DFT results

Task: estimate the DFT-r2SCAN result for Ga2AlB3 (#2).
Answer: E_f 0.06 eV/atom

Q: What does DFT-r2SCAN give for Cs3Sb3O8 (#5) (spin polarization neglected)?
A: The E_f is -1.52 eV/atom.

Q: What does DFT-r2SCAN give for SnSi6 (#11)?
A: The volumetric mass density is 3.07 g/cm³, the energy relative to competing phases is 45 meV atom⁻¹, the cohesive energy E_c is 4.42 eV/atom and the DOS at the Fermi level is 0.07 per eV per atom.

Task: estimate the DFT-r2SCAN result for ScCo2Pt (#6).
Answer: volumetric mass density 10.45 g/cm³, energy relative to competing phases 102 meV atom⁻¹, cohesive energy E_c 5.35 eV/atom and DOS at the Fermi level 0.61 per eV per atom

Q: What does r²SCAN+rVV10 give for Au2Sn2O3 (#2)?
A: The net magnetic moment μ is 0.00 μB/atom.

Q: What does r²SCAN+rVV10 give for ScTaO3S (P-1)?
A: The E_f is -2.98 eV/atom.

Task: estimate the DFT-r2SCAN result for Y2Si5 (#8).
Answer: volumetric mass density 3.79 g/cm³, energy relative to competing phases 86 meV atom⁻¹, cohesive energy E_c 4.98 eV/atom and DOS at the Fermi level 0.34 per eV per atom

Q: What does DFT-r2SCAN give for Mn4BiAs2 (#194)?
A: The V/N is 20.1 Å³/atom.

Task: estimate the DFT-PBEsol result for CaCeBiAuO6 (P2/m).
Answer: bulk modulus K 94 GPa

Task: estimate the DFT-r2SCAN result for Cr2MnGaC (P4/mmm).
Answer: volumetric mass density 6.29 g/cm³, energy relative to competing phases 43 meV atom⁻¹, cohesive energy E_c 4.20 eV/atom and DOS at the Fermi level 0.37 per eV per atom

Experiment gives P3N5 (amorphous) an optical gap of 5.1 eV (film, approximate value).
Q: What does DFT-HSE06 give for P3N5 (#14)?
A: The theoretical bandgap is 4.04 eV.

Q: What does r²SCAN+rVV10 give for the (0001) face of Bi2GeSe4 (#166)?
A: The surface energy γ is 0.15 J/m².